L12 YPd3 in Pm-3m, no. 221 | r2SCAN meta-GGA | ρ_ph(300 K) along the best-conducting direction (r2SCAN): 6.79 micro-ohm cm | ρ_max/ρ_min over crystal directions in r2SCAN: 1 | phonon contribution to the resistivity at 77 K (Ziman formula, r2SCAN meta-GGA): 1.19 micro-ohm cm | r2SCAN relative temperature coefficient of the electron-phonon resistivity, d(ln ρ)/dT, at 300 K: 0.35 % per K | Drude transport lifetime τ_tr at T = 300 K: 32.3 fs | ħω_p (r²SCAN): 4.72 eV
LiPt2Zn in I4/mmm, no. 139 | r2SCAN meta-GGA | ρ_ph(300 K) along the best-conducting direction (r2SCAN): 3.95 micro-ohm cm | ρ_max/ρ_min over crystal directions in r2SCAN: 1.34 | phonon contribution to the resistivity at 77 K (Ziman formula, r2SCAN meta-GGA): 0.82 micro-ohm cm | r2SCAN relative temperature coefficient of the electron-phonon resistivity, d(ln ρ)/dT, at 300 K: 0.36 % per K | Drude transport lifetime τ_tr at T = 300 K: 20.3 fs | ħω_p (r²SCAN): 7.47 eV
ThReB4 in Cmmm, no. 65 | r2SCAN meta-GGA | ρ_ph(300 K) along the best-conducting direction (r2SCAN): 16.31 micro-ohm cm | ρ_max/ρ_min over crystal directions in r2SCAN: 1.99 | phonon contribution to the resistivity at 77 K (Ziman formula, r2SCAN meta-GGA): 2.22 micro-ohm cm | r2SCAN relative temperature coefficient of the electron-phonon resistivity, d(ln ρ)/dT, at 300 K: 0.459 % per K | Drude transport lifetime τ_tr at T = 300 K: 22.7 fs | ħω_p (r²SCAN): 3.07 eV
Cu2Al3 in P-3m1, no. 164 | r2SCAN meta-GGA | ρ_ph(300 K) along the best-conducting direction (r2SCAN): 6.19 micro-ohm cm | ρ_max/ρ_min over crystal directions in r2SCAN: 1.23 | phonon contribution to the resistivity at 77 K (Ziman formula, r2SCAN meta-GGA): 0.80 micro-ohm cm | r2SCAN relative temperature coefficient of the electron-phonon resistivity, d(ln ρ)/dT, at 300 K: 0.388 % per K | r2SCAN Drude scattering time τ at 300 K: 19.3 fs | ħω_p (r²SCAN): 6.20 eV
Ta3C2 in R-3m, no. 166 | r2SCAN meta-GGA | ρ_ph(300 K) along the best-conducting direction (r2SCAN): 9.53 micro-ohm cm | ρ_max/ρ_min over crystal directions in r2SCAN: 2 | phonon contribution to the resistivity at 77 K (Ziman formula, r2SCAN meta-GGA): 1.78 micro-ohm cm | r2SCAN relative temperature coefficient of the electron-phonon resistivity, d(ln ρ)/dT, at 300 K: 0.426 % per K | Drude transport lifetime τ_tr at T = 300 K: 12.1 fs | ħω_p (r²SCAN): 5.31 eV
Zr3Re3Si2P in P-62m | r2SCAN meta-GGA | ρ_ph(300 K) along the best-conducting direction (r2SCAN): 28.08 micro-ohm cm | ρ_max/ρ_min over crystal directions in r2SCAN: 1.57 | phonon contribution to the resistivity at 77 K (Ziman formula, r2SCAN meta-GGA): 4.66 micro-ohm cm | r2SCAN relative temperature coefficient of the electron-phonon resistivity, d(ln ρ)/dT, at 300 K: 0.384 % per K | Drude transport lifetime τ_tr at T = 300 K: 30.7 fs | ħω_p (r²SCAN): 2.07 eV
LaNiC2 in Amm2 | r2SCAN meta-GGA | ρ_ph(300 K) along the best-conducting direction (r2SCAN): 59.87 micro-ohm cm | ρ_max/ρ_min over crystal directions in r2SCAN: 1.8 | phonon contribution to the resistivity at 77 K (Ziman formula, r2SCAN meta-GGA): 8.30 micro-ohm cm | r2SCAN relative temperature coefficient of the electron-phonon resistivity, d(ln ρ)/dT, at 300 K: 0.424 % per K | r2SCAN Drude scattering time τ at 300 K: 6.2 fs | ħω_p (r²SCAN): 3.16 eV
CuSe2 in Pa-3 | r2SCAN meta-GGA | ρ_ph(300 K) along the best-conducting direction (r2SCAN): 54.62 micro-ohm cm | ρ_max/ρ_min over crystal directions in r2SCAN: 1 | resistivity due to phonon scattering at 77 K, calculated with Ziman's formula: 10.78 micro-ohm cm | r2SCAN relative temperature coefficient of the electron-phonon resistivity, d(ln ρ)/dT, at 300 K: 0.348 % per K | r2SCAN Drude scattering time τ at 300 K: 6.2 fs | ħω_p (r²SCAN): 3.80 eV [observed: CuSe2 (phase not stated): plasma energy 5.4 eV (approximate, free-carrier part with interband transitions removed, reflectivity Drude-oscillator fit)]
YMg2Cd in F-43m, no. 216 | r2SCAN meta-GGA | ρ_ph(300 K) along the best-conducting direction (r2SCAN): 13.89 micro-ohm cm | ρ_max/ρ_min over crystal directions in r2SCAN: 1 | phonon contribution to the resistivity at 77 K (Ziman formula, r2SCAN meta-GGA): 2.57 micro-ohm cm | r2SCAN relative temperature coefficient of the electron-phonon resistivity, d(ln ρ)/dT, at 300 K: 0.35 % per K | r2SCAN Drude scattering time τ at 300 K: 14.7 fs | ħω_p (r²SCAN): 4.89 eV
Zr2InH2 in I4/mmm, no. 139 | r2SCAN meta-GGA | ρ_ph(300 K) along the best-conducting direction (r2SCAN): 38.83 micro-ohm cm | ρ_max/ρ_min over crystal directions in r2SCAN: 2.76 | phonon contribution to the resistivity at 77 K (Ziman formula, r2SCAN meta-GGA): 7.78 micro-ohm cm | r2SCAN relative temperature coefficient of the electron-phonon resistivity, d(ln ρ)/dT, at 300 K: 0.368 % per K | Drude transport lifetime τ_tr at T = 300 K: 9.9 fs | ħω_p (r²SCAN): 3.17 eV
HoGa2 in P6/mmm, no. 191 | r2SCAN meta-GGA | ρ_ph(300 K) along the best-conducting direction (r2SCAN): 25.06 micro-ohm cm | ρ_max/ρ_min over crystal directions in r2SCAN: 2.07 | phonon contribution to the resistivity at 77 K (Ziman formula, r2SCAN meta-GGA): 6.50 micro-ohm cm | phonon-limited (1/ρ)(dρ/dT) at T = 300 K: 0.344 % per K | r2SCAN Drude scattering time τ at 300 K: 6.5 fs | ħω_p (r²SCAN): 4.98 eV
D019 Ni3Sn | r2SCAN meta-GGA | ρ_ph(300 K) along the best-conducting direction (r2SCAN): 6.96 micro-ohm cm | ρ_max/ρ_min over crystal directions in r2SCAN: 2.47 | phonon contribution to the resistivity at 77 K (Ziman formula, r2SCAN meta-GGA): 1.68 micro-ohm cm | r2SCAN relative temperature coefficient of the electron-phonon resistivity, d(ln ρ)/dT, at 300 K: 0.365 % per K | r2SCAN Drude scattering time τ at 300 K: 25.7 fs | ħω_p (r²SCAN): 4.06 eV
Ni2AlSi in P63/mmc, no. 194 | r2SCAN meta-GGA | ρ_ph(300 K) along the best-conducting direction (r2SCAN): 4.91 micro-ohm cm
YCdIn2 in P4/mmm, no. 123 | r2SCAN meta-GGA | ρ_ph(300 K) along the best-conducting direction (r2SCAN): 10.91 micro-ohm cm | ρ_max/ρ_min over crystal directions in r2SCAN: 1.09 | phonon contribution to the resistivity at 77 K (Ziman formula, r2SCAN meta-GGA): 2.28 micro-ohm cm | r2SCAN relative temperature coefficient of the electron-phonon resistivity, d(ln ρ)/dT, at 300 K: 0.347 % per K | Drude transport lifetime τ_tr at T = 300 K: 14.8 fs | ħω_p (r²SCAN): 5.35 eV
ThIrSn in P-62m, no. 189 | r2SCAN meta-GGA | ρ_ph(300 K) along the best-conducting direction (r2SCAN): 25.93 micro-ohm cm | ρ_max/ρ_min over crystal directions in r2SCAN: 2.71 | phonon contribution to the resistivity at 77 K (Ziman formula, r2SCAN meta-GGA): 9.67 micro-ohm cm | r2SCAN relative temperature coefficient of the electron-phonon resistivity, d(ln ρ)/dT, at 300 K: 0.34 % per K | r2SCAN Drude scattering time τ at 300 K: 18.9 fs | ħω_p (r²SCAN): 2.40 eV
CaYSe2 in P4/mmm, no. 123 | r2SCAN meta-GGA | ρ_ph(300 K) along the best-conducting direction (r2SCAN): 20.46 micro-ohm cm | ρ_max/ρ_min over crystal directions in r2SCAN: 1.37 | phonon contribution to the resistivity at 77 K (Ziman formula, r2SCAN meta-GGA): 4.62 micro-ohm cm | r2SCAN relative temperature coefficient of the electron-phonon resistivity, d(ln ρ)/dT, at 300 K: 0.35 % per K | r2SCAN Drude scattering time τ at 300 K: 9.0 fs | ħω_p (r²SCAN): 4.66 eV
Li2PdAl in F-43m, no. 216 | r2SCAN meta-GGA | ρ_ph(300 K) along the best-conducting direction (r2SCAN): 7.62 micro-ohm cm | ρ_max/ρ_min over crystal directions in r2SCAN: 1 | phonon contribution to the resistivity at 77 K (Ziman formula, r2SCAN meta-GGA): 1.05 micro-ohm cm | phonon-limited (1/ρ)(dρ/dT) at T = 300 K: 0.39 % per K | r2SCAN Drude scattering time τ at 300 K: 11.0 fs | ħω_p (r²SCAN): 7.62 eV
Si7As in P-43m | r2SCAN meta-GGA | ρ_ph(300 K) along the best-conducting direction (r2SCAN): 32.48 micro-ohm cm | ρ_max/ρ_min over crystal directions in r2SCAN: 1 | phonon contribution to the resistivity at 77 K (Ziman formula, r2SCAN meta-GGA): 3.85 micro-ohm cm | r2SCAN relative temperature coefficient of the electron-phonon resistivity, d(ln ρ)/dT, at 300 K: 0.41 % per K | r2SCAN Drude scattering time τ at 300 K: 11.1 fs | ħω_p (r²SCAN): 3.68 eV
ZrSb in P213 | r2SCAN meta-GGA | ρ_ph(300 K) along the best-conducting direction (r2SCAN): 23.37 micro-ohm cm
half-Heusler MgNiBi in F-43m | r2SCAN meta-GGA | ρ_ph(300 K) along the best-conducting direction (r2SCAN): 10.03 micro-ohm cm
antiperovskite Sc3InN | r2SCAN meta-GGA | ρ_ph(300 K) along the best-conducting direction (r2SCAN): 21.50 micro-ohm cm | ρ_max/ρ_min over crystal directions in r2SCAN: 1 | resistivity due to phonon scattering at 77 K, calculated with Ziman's formula: 1.61 micro-ohm cm | r2SCAN relative temperature coefficient of the electron-phonon resistivity, d(ln ρ)/dT, at 300 K: 0.423 % per K | r2SCAN Drude scattering time τ at 300 K: 25.8 fs | ħω_p (r²SCAN): 2.97 eV
BaAg2GeAs in I4mm, no. 107 | r2SCAN meta-GGA | ρ_ph(300 K) along the best-conducting direction (r2SCAN): 23.94 micro-ohm cm | ρ_max/ρ_min over crystal directions in r2SCAN: 1.04 | phonon contribution to the resistivity at 77 K (Ziman formula, r2SCAN meta-GGA): 5.00 micro-ohm cm | r2SCAN relative temperature coefficient of the electron-phonon resistivity, d(ln ρ)/dT, at 300 K: 0.35 % per K | r2SCAN Drude scattering time τ at 300 K: 12.4 fs | ħω_p (r²SCAN): 4.04 eV
NaCl-type HfC | r2SCAN meta-GGA | ρ_ph(300 K) along the best-conducting direction (r2SCAN): 12.98 micro-ohm cm | ρ_max/ρ_min over crystal directions in r2SCAN: 1 | phonon contribution to the resistivity at 77 K (Ziman formula, r2SCAN meta-GGA): 0.96 micro-ohm cm | r2SCAN relative temperature coefficient of the electron-phonon resistivity, d(ln ρ)/dT, at 300 K: 0.51 % per K | r2SCAN Drude scattering time τ at 300 K: 27.9 fs | ħω_p (r²SCAN): 3.67 eV
MgZnSn in F-43m, no. 216 | r2SCAN meta-GGA | ρ_ph(300 K) along the best-conducting direction (r2SCAN): 14.80 micro-ohm cm | ρ_max/ρ_min over crystal directions in r2SCAN: 1 | phonon contribution to the resistivity at 77 K (Ziman formula, r2SCAN meta-GGA): 2.69 micro-ohm cm | r2SCAN relative temperature coefficient of the electron-phonon resistivity, d(ln ρ)/dT, at 300 K: 0.35 % per K | r2SCAN Drude scattering time τ at 300 K: 17.0 fs | ħω_p (r²SCAN): 4.41 eV
Hf2TcIr in Fm-3m | r2SCAN meta-GGA | ρ_ph(300 K) along the best-conducting direction (r2SCAN): 7.08 micro-ohm cm | ρ_max/ρ_min over crystal directions in r2SCAN: 1 | phonon contribution to the resistivity at 77 K (Ziman formula, r2SCAN meta-GGA): 1.00 micro-ohm cm | r2SCAN relative temperature coefficient of the electron-phonon resistivity, d(ln ρ)/dT, at 300 K: 0.367 % per K | Drude transport lifetime τ_tr at T = 300 K: 60.4 fs | ħω_p (r²SCAN): 3.38 eV
YbAu2In in Fm-3m | r2SCAN meta-GGA | ρ_ph(300 K) along the best-conducting direction (r2SCAN): 17.46 micro-ohm cm
Zr2SiAs3 in P-4m2 | r2SCAN meta-GGA | ρ_ph(300 K) along the best-conducting direction (r2SCAN): 22.57 micro-ohm cm | ρ_max/ρ_min over crystal directions in r2SCAN: 6.56 | phonon contribution to the resistivity at 77 K (Ziman formula, r2SCAN meta-GGA): 4.36 micro-ohm cm | r2SCAN relative temperature coefficient of the electron-phonon resistivity, d(ln ρ)/dT, at 300 K: 0.371 % per K | Drude transport lifetime τ_tr at T = 300 K: 10.7 fs | ħω_p (r²SCAN): 3.80 eV
LiHf2Re in Fm-3m, no. 225 | r2SCAN meta-GGA | ρ_ph(300 K) along the best-conducting direction (r2SCAN): 21.28 micro-ohm cm
Hf3Pb in I4/mmm | r2SCAN meta-GGA | ρ_ph(300 K) along the best-conducting direction (r2SCAN): 35.46 micro-ohm cm
SrLaH4 in P4/mmm | r2SCAN meta-GGA | ρ_ph(300 K) along the best-conducting direction (r2SCAN): 32.64 micro-ohm cm
epsilon-NiIn in P6/mmm | r2SCAN meta-GGA | ρ_ph(300 K) along the best-conducting direction (r2SCAN): 3.49 micro-ohm cm | ρ_max/ρ_min over crystal directions in r2SCAN: 7.26 | phonon contribution to the resistivity at 77 K (Ziman formula, r2SCAN meta-GGA): 1.34 micro-ohm cm | r2SCAN relative temperature coefficient of the electron-phonon resistivity, d(ln ρ)/dT, at 300 K: 0.36 % per K | Drude transport lifetime τ_tr at T = 300 K: 22.3 fs | ħω_p (r²SCAN): 5.17 eV
CaCu2Si2 in I4/mmm | r2SCAN meta-GGA | ρ_ph(300 K) along the best-conducting direction (r2SCAN): 6.87 micro-ohm cm | ρ_max/ρ_min over crystal directions in r2SCAN: 1.41 | phonon contribution to the resistivity at 77 K (Ziman formula, r2SCAN meta-GGA): 1.03 micro-ohm cm | r2SCAN relative temperature coefficient of the electron-phonon resistivity, d(ln ρ)/dT, at 300 K: 0.393 % per K | r2SCAN Drude scattering time τ at 300 K: 16.2 fs | ħω_p (r²SCAN): 5.95 eV